amorphous InGaZnO4 (cooled at 3 K/ps), O atom (neighbours Ga at 1.88 Å (which has 5 O), Zn at 1.97 Å (4 O), Zn at 2.12 Å (4 O), Zn at 2.13 Å (4 O)), defect-free, quenched sample 1, 1 eV broadening, energy scale calibrated to ZnO's measured peak / r²SCAN with half a core hole (remark: such values missed their lab check; a learned potential made the glass) / O K-edge XANES onset energy at σ = 0.25 Mb: 532.52 eV / O K-edge XAS centroid (528–548 eV): 538.78 eV / O K-edge XAS peak position (1st of 3 peaks): 534.5 eV / O K-edge absorption peak energy (2nd of 3 peaks): 537.6 eV / E_peak (O K-edge absorption, peak 3 of 3): 540.2 eV